Computed values

Al2B5N7 in C2, #5 | DFT (r2SCAN) | unit-cell parameter a: 8.623 Å | b lattice parameter: 3.840 Å | c-axis length: 6.035 Å
HfCoNiGa(110) surface in F-43m, #216, 8.5 Å thick | hybrid DFT (HSE06) (remark: doubtful: it includes the strain energy of another functional's geometry) | γ_surf: 2.18 J/m^2
WMo3Ge5Si3 in P4mm, neutral Si-on-Mo antisite (next to 9 Ge and 1 Si), 48-atom cell | DFT (r2SCAN) | mean outward NN displacement Δr around the defect: 0.052 Å | maximum atomic displacement in the host lattice: 0.104 Å
Ti2FeIr(110) surface in Fm-3m, #225, 8.5 Å thick | SevenNet-0 (machine-learned potential) | γ_surf: 1.54 J/m^2
TaV3O10 in P-4m2, #115, N_O center (next to 1 V), 10% N substitution | TASK | total spin moment ms of the cell: 1 Bohr magnetons | largest local magnetic moment (spin contribution): 0.715 Bohr magnetons
K4InBr5 in I4/m, (001) surface, 13.1 Å film | DFT (PBEsol) | theoretical bandgap: 3.40 eV
ZrO2(001) surface in C2/m, #12, 13.0 Å thick | DFT (PBEsol) | γ_surf: 1.28 J/m^2; vs experimental value: ZrO2 (amorphous): mean surface energy = 0.5 J/m² (surface in air, drop solution calorimetry)
CsKSeF6 in P312, #149, Li_i⁰ center, 27-atom supercell | DD-r2SCANH (remark: doubtful: a hybrid seldom loses a moment, so this one has probably kept a false state from its start) | theoretical widest band gap in the vicinity of the Fermi level: 5.014 eV | theoretical occupied-unoccupied gap: 0.000 eV | total spin moment ms of the cell: 0.000 Bohr magnetons | largest local magnetic moment (spin contribution): 0.000 Bohr magnetons
In2AlAs3(100) surface in C2, #5, 18.9 Å thick | BLYP | ionization energy: 4.71 eV
TiRh5Zn2 in I4/mmm, #139, V_Rh⁰ center (next to 8 Rh and 4 Ti), relative to the pure elements, supercell of 32 atoms | PET-OMAD-S (machine-learned potential) | defect formation enthalpy ΔHf: 2.36 eV
ZrF4 in Ccce, #68, 2D slab, 2-layer slab | DFT-LDA | electron affinity (EA): 4.58 eV
Hf2IrAl8 in P4/mmm, #123, Al_Hf⁰ center, relative to the pure elements, supercell of 33 atoms | N12 (remark: doubtful: it includes the strain energy of another functional's geometry) | defect formation enthalpy ΔHf: 2.04 eV